Simulation summary

Task: estimate the DFT-r2SCAN result for the (111) face of Mg3TiNi2 (space group Fd-3m) (remark: on (111), next to Mg and Ti).
Answer: r2SCAN energy of CH4 fragments coadsorbed on neighboring sites -1.43 eV

Q: What does DFT-r2SCAN give for Fe4AlSi3 (space group R3)?
A: The D_calc is 6.11 g cm⁻³, the decomposition energy (negative if stable) is 39 meV/atom, the cohesive energy (E_coh) is 4.79 eV atom⁻¹ and the electronic DOS g(EF) is 0.58 per eV per atom.

Q: What does HSEsol give for ordered Al2GeTe0.9375S0.0625 (space group P-4)?
A: The ΔHf is -0.27 eV atom⁻¹.

Q: What does r²SCAN+U give for the (100) face of TiV2O4 (space group Fd-3m) (on: cation)?
A: The oxygen adatom adsorption energy Ead at a cationic metal or metalloid site is -1.86 eV.

Task: estimate the r²SCANh result for tungsten digermanide (space group Pnma).
Answer: cell volume per atom 15.6 Å³/atom

Q: What does r²SCAN+rVV10 give for Sr3P2 (space group I-42d)?
A: The theoretical bandgap energy is 0.30 eV.

Task: estimate the r²SCAN+U with independent particles and HSE06's gap, where absorption reaches 1 per μm result for Mn2TiO4 (space group P4322) (gap: HSE06, wavelength: 589, thickness: 500) (remark: by direct transitions alone, 0.29 eV above the indirect gap).
Answer: photon energy at α = 1 × 10⁴ cm⁻¹ 3.06 eV

Q: What does DFT-r2SCAN give for the (101) surface of ReSi (space group P4/nmm)?
A: The work function φ is 5.04 eV.

Q: What does r²SCAN+rVV10 give for CaCuSb (space group P63/mmc)?
A: The incompressibility is 60 GPa.

Q: What does DFT-r2SCAN give for interstitial S in Al8Ge (space group I4/mmm) (remark: sensitive to the k-mesh)?
A: The binding energy of a single interstitial S atom is -1.03 eV.

Q: What does DFT-r2SCAN give for Ni47Ge17 (space group I4/mmm) (nonmagnetic calculation)?
A: The cell volume per atom is 11.1 Å³/atom.

Task: estimate the DFT-r2SCAN result for SrGaP (space group Pnma).
Answer: modulus of rigidity 34 GPa and modulus of elasticity 83 GPa